Calculated properties

DFT-PBEsol run on SrTeF6 (C2/m) finished: heat of formation = -2.7 eV/atom